First-principles data

Within DD-PBE0 on HSE06 geometries, the Si_C–H_i pair in 4H-silicon carbide (P63mc, no. 186) (4H polytype, charge 0, spin 1/2, on the hexagonal site of C, about Cs symmetry, nucleus: Si with 1 H at 1.66 Å and 4 Si at 2.15 to 2.19 Å, part of the defect, 1.66 Å from the atom with the most spin) (remark: this charge is never the stable one; the isotropic part lacks core polarization) is found to have a ²⁹Si a_iso of -36.1 MHz and an anisotropic ²⁹Si hyperfine constant b (A∥ = a + 2b) of -10.8 MHz.
Within PBEsol on HSE06 geometries, Ge on Si's site in α-quartz SiO2 (P3221) (charge -1, spin 1/2, about C1 symmetry, nucleus: Si with 4 O at 1.58 to 1.63 Å, 3.22 Å from the atom with the most spin) (remark: a lower, rearranged state exists; the isotropic part lacks core polarization) is found to have a ²⁹Si a_iso of -33.2 MHz and an anisotropic ²⁹Si hyperfine constant b (A∥ = a + 2b) of -1.28 MHz.
Within HSE06, Mo_i in diamond cubic silicon (Fd-3m, no. 227) (charge +1, spin 1/2, about C3v symmetry, nucleus: Si with 4 Si at 2.35 to 2.46 Å and 1 Mo at 2.72 Å, 2.72 Å from the atom with the most spin, mean of 3 alike) (remark: sensitive to the k-mesh; the isotropic part lacks core polarization) is found to have a ²⁹Si a_iso of -9.97 MHz and an anisotropic ²⁹Si hyperfine constant b (A∥ = a + 2b) of -9.93 MHz.
C_i in beta-silicon nitride (charge +1, spin 1/2, about C1 symmetry, nucleus: Si with 4 N at 1.70 to 1.73 Å, 2.54 Å from the atom with the most spin) was studied in HSE06 (remark: the isotropic part lacks core polarization), where its ²⁹Si a_iso equals -81.4 MHz and its anisotropic ²⁹Si hyperfine constant b (A∥ = a + 2b) equals -5.47 MHz.
The C_Si–V_Si pair in zinc-blende Si0.5Ge0.5 (an ordered alloy, charge -1, spin 1/2, about Cs symmetry, nucleus: Si with 4 Ge at 2.39 to 2.50 Å, 4.29 Å from the atom with the most spin, mean of 2 alike) was studied in HSE06 (remark: the ground state is unsure; may be spin-contaminated; rough, as it's sensitive to the k-mesh; the isotropic part lacks core polarization), where its ²⁹Si a_iso equals 11.0 MHz and its anisotropic ²⁹Si hyperfine constant b (A∥ = a + 2b) equals 2.49 MHz.